Computed values

NaLiSbNbO$_{6}$ in R3; PBEsol (remark: doubtful: it includes the strain energy of another functional's geometry); enthalpy of mixing ΔH$_{mix}$ from the R3 end members Li$_{2}$SbNbO$_{6}$ and Na$_{2}$SbNbO$_{6}$ 17.91 meV atom⁻¹